Calculated properties

Compound & Case & Functional & Remark & Result \\
\hline
H-terminated Si(100)-(2×1) (one H per dimer atom) & surface Si atom (bonded to 2 Si, and to 2 F of the adsorbate; 1.1 Å above the adsorbate-free surface's top heavy atom) beside reacted SF4 (split into F2S (on Si) and 2 × F (on Si)), adsorption density 0.85 nm⁻² & HSE06 ΔSCF on r2SCAN+rVV10 geometries & its lab check passed, but had no case like this; other products may be lower & core-level Si 2p3/2 binding energy (from the vacuum level of the adsorbate-free surface, calibrated to one measured line) 106.23 eV; core-level Si 2p3/2 binding-energy shift (relative to the substrate's own line) 2.31 eV \\
uncovered (111) face of CoSi₂ with a terminal silicon–cobalt–silicon trilayer & surface Si atom (bonded to 3 Co and 2 Si, and to Si of the adsorbate; level with the adsorbate-free surface's top heavy atom) beside intact adsorbed SiH2, adsorption density 0.91 nm⁻² & RPBE ΔSCF on r2SCAN+rVV10 geometries & its lab check passed, but had no case like this & core-level Si 2p3/2 binding energy (from the Fermi level, calibrated to one measured line) 98.90 eV; core-level Si 2p3/2 binding-energy shift (relative to the substrate's own line) -0.59 eV \\
clean amorphous InGaZnO₄ surface & Si atom (in C2H8NSi; bonded to 2 H and N, and to O of the surface) of reacted SiH3(NMe2) (split into C2H8NSi (on O and Zn) and H (on Ga)), adsorption density 0.86 nm⁻² & PBEsol ΔSCF on r2SCAN+rVV10 geometries & its lab check passed, but had no case like this; one small patch, and a learned potential made the glass; other products may be lower & core-level Si 2p3/2 binding energy (from the vacuum level of the adsorbate-free surface, calibrated to one measured line) 107.37 eV \\
bare TiN(100) & Si atom (bonded to 3 H and N, and to N of the surface) of intact adsorbed trisilylamine, coverage 0.86 per nm² & r2SCAN ΔSCF on r2SCAN+rVV10 geometries & its lab check passed, but had no case like this; at best metastable, as a reacted form is lower & core-level Si 2p3/2 binding energy (from the Fermi level, calibrated to one measured line) 101.85 eV \\
(101) face of alpha-cristobalite (SiO₂) bearing 4.9 silicon-bonded CH₃ groups per square nanometer & surface Si atom (bonded to 3 O, and to F of the adsorbate; 2.3 Å below the adsorbate-free surface's top heavy atom) beside reacted ClF3 (split into ClF (with no bond to the surface), CH3F (with CH3 from the slab, with no bond to the surface) and F (on Si)), adsorption density 0.61 nm⁻² & PBEsol ΔSCF on r2SCAN+rVV10 geometries & its lab check passed, but had no case like this; other products may be lower & core-level Si 2p3/2 binding energy (from the vacuum level of the adsorbate-free surface, calibrated to one measured line) 107.97 eV; core-level Si 2p3/2 binding-energy shift (relative to the substrate's own line) 0.76 eV \\
bare RuAl (110) substrate & Si atom (in C6H15NSi; bonded to H and N, and to 2 Ru and Al of the surface) of reacted SiH3(NiPr2) (split into C6H15NSi (on Al and Ru) and 2 × H (on Ru)), adsorption density 1.00 nm⁻² & PBEsol ΔSCF on r2SCAN+rVV10 geometries & its lab check passed, but had no case like this; other products may be lower & core-level Si 2p3/2 binding energy (from the Fermi level, calibrated to one measured line) 99.84 eV \\
amorphous Si₃N₄ surface with 4.3 NH₂ and 4.3 NH groups per nm² & surface Si atom (bonded to 3 N, and to F of the adsorbate; 1.9 Å below the adsorbate-free surface's top heavy atom) beside reacted XeF2 (split into Xe (with no bond to the surface) and 2 × F (on Si)), adsorption density 0.86 nm⁻² & r2SCAN ΔSCF on r2SCAN+rVV10 geometries & its lab check passed, but had no case like this; one small patch, and a learned potential made the glass; the surface is metastable, as it has a lower form; other products may be lower & core-level Si 2p3/2 binding energy (from the vacuum level of the adsorbate-free surface, calibrated to one measured line) 106.32 eV; core-level Si 2p3/2 binding-energy shift (relative to the substrate's own line) 1.09 eV; initial-state part of the Si 2p3/2 shift (relative to the substrate's own line) 0.82 eV; final-state (screening) part of the Si 2p3/2 shift (relative to the substrate's own line) 0.27 eV \\
bare AlN (101̄0) substrate & Si atom (in F3Si; bonded to 3 F, and to N of the surface) of reacted SiF4 (split into F3Si (on Al and N) and F (on Al)), adsorption density 1.08 nm⁻² & PBEsol ΔSCF on r2SCAN+rVV10 geometries & its lab check passed, but had no case like this; other products may be lower & core-level Si 2p3/2 binding energy (from the vacuum level of the adsorbate-free surface, calibrated to one measured line) 108.80 eV \\
(2×2)-O/Ru(0001) (0.25 ML, hcp hollow) & Si atom (bonded to 3 H and Cl) of intact adsorbed SiH3Cl, adsorption density 0.99 nm⁻² & PBEsol ΔSCF on r2SCAN+rVV10 geometries & its lab check passed, but had no case like this; at best metastable, as a reacted form is lower & core-level Si 2p3/2 binding energy (from the Fermi level, calibrated to one measured line) 101.19 eV \\
bare TiSi₂ (001) substrate (C54 phase) & surface Si atom (bonded to 2 Si and 3 Ti, and to O of the adsorbate; 0.2 Å below the adsorbate-free surface's top heavy atom) beside reacted O3 (split into 3 × O (on Si and Ti)), adsorption density 0.64 nm⁻² & RPBE ΔSCF on r2SCAN+rVV10 geometries & its lab check passed, but had no case like this; the thin slab distorts; the surface is metastable, as it has a lower form; other products may be lower & core-level Si 2p3/2 binding energy (from the Fermi level, calibrated to one measured line) 99.88 eV; core-level Si 2p3/2 binding-energy shift (relative to the substrate's own line) 0.80 eV \\
bare W(110) surface & Si atom (in F3Si; bonded to 3 F, and to W of the surface) of reacted SiF4 (split into F3Si (on W) and F (on W)), adsorption density 0.88 nm⁻² & RPBE ΔSCF on r2SCAN+rVV10 geometries & its lab check passed, but had no case like this; other products may be lower & core-level Si 2p3/2 binding energy (from the Fermi level, calibrated to one measured line) 101.73 eV \\
hydroxylated monoclinic HfO₂ (1̄11) facet with 2.3 terminal OH and 2.3 μ-OH groups per nm² & Si atom (bonded to H and 3 C) of intact adsorbed SiHMe3, adsorption density 0.76 nm⁻² & r2SCAN ΔSCF on r2SCAN+rVV10 geometries & its lab check passed, but had no case like this & core-level Si 2p3/2 binding energy (from the vacuum level of the adsorbate-free surface, calibrated to one measured line) 105.78 eV \\
buckled-dimer Si₀.₅Ge₀.₅(100)p(2×2) surface without adsorbates & surface Si atom (bonded to Si and 2 Ge; 0.9 Å below the surface's top heavy atom; one of 2 alike) & PBEsol ΔSCF on r2SCAN+rVV10 geometries & one random arrangement of the alloy; less sure, as electrons probably drifted into a level that the hole pulls down & core-level Si 2p3/2 binding energy (from the vacuum level, calibrated to one measured line) 104.37 eV; core-level Si 2p3/2 binding-energy shift (relative to the substrate's own line) 0.08 eV \\
OH-terminated amorphous Al₂O₃ (7.2 OH nm⁻²) & Si atom (bonded to C and 3 Cl, and to O of the surface) of intact adsorbed SiMeCl3, adsorption density 0.90 nm⁻² & PBEsol ΔSCF on r2SCAN+rVV10 geometries & its lab check passed, but had no case like this; one small patch, and a learned potential made the glass; the surface is metastable, as it has a lower form; at best metastable, as a reacted form is lower; a bond of the surface opens & core-level Si 2p3/2 binding energy (from the vacuum level of the adsorbate-free surface, calibrated to one measured line) 107.59 eV \\
bare Al(111) surface & Si atom (bonded to 2 H and 2 Cl, and to Al of the surface) of intact adsorbed SiH2Cl2, adsorption density 0.91 nm⁻² & RPBE ΔSCF on r2SCAN+rVV10 geometries & its lab check passed, but had no case like this; partly dissociated, with a bond stretched by over 18%; at best metastable, as a reacted form is lower & core-level Si 2p3/2 binding energy (from the Fermi level, calibrated to one measured line) 100.33 eV \\
clean (010)-oriented NiSi surface (Pnma convention, b shorter than a and c) & Si atom (bonded to 2 H and N, and to Ni of the surface) of intact adsorbed trisilylamine, adsorption density 0.89 nm⁻² & r2SCAN ΔSCF on r2SCAN+rVV10 geometries & its lab check passed, but had no case like this; the thin slab distorts; the surface is metastable, as it has a lower form; partly dissociated, with a bond stretched by over 18%; at best metastable, as a reacted form is lower & core-level Si 2p3/2 binding energy (from the Fermi level, calibrated to one measured line) 100.62 eV; core-level Si 2p3/2 binding-energy shift (relative to the substrate's own line) 1.06 eV; initial-state part of the Si 2p3/2 shift (relative to the substrate's own line) 0.38 eV; final-state (screening) part of the Si 2p3/2 shift (relative to the substrate's own line) 0.68 eV \\
gaseous tris(tert-butoxy)(hydroxy)silane (Si(OH)(OtBu)3) & Si atom (bonded to 4 O), isolated gas-phase molecule & HSE06 ΔSCF on r2SCAN+rVV10 geometries & - & core-level Si 2p3/2 binding energy (from the vacuum level, calibrated to one measured line) 107.54 eV; core-level Si 2p3/2 binding-energy shift (relative to Si bonded to 4 H in gaseous SiH4) 0.44 eV \\
pristine p(2×2)-reconstructed Ge(100) with buckled dimers & Si atom (in ClH2Si; bonded to 2 H and Cl, and to Ge of the surface) of reacted SiH2Cl2 (split into ClH2Si (on Ge) and Cl (on Ge)), adsorption density 0.78 nm⁻² & r2SCAN ΔSCF on r2SCAN+rVV10 geometries & its lab check passed, but had no case like this; other products may be lower & core-level Si 2p3/2 binding energy (from the vacuum level of the adsorbate-free surface, calibrated to one measured line) 105.74 eV \\
pristine monoclinic ZrO₂(1̄11) & Si atom (in F3Si; bonded to 3 F, and to O of the surface) of reacted SiF4 (split into F3Si (on O and Zr) and F (on Zr)), adsorption density 0.75 nm⁻² & PBEsol ΔSCF on r2SCAN+rVV10 geometries & its lab check passed, but had no case like this; other products may be lower & core-level Si 2p3/2 binding energy (from the vacuum level of the adsorbate-free surface, calibrated to one measured line) 109.16 eV \\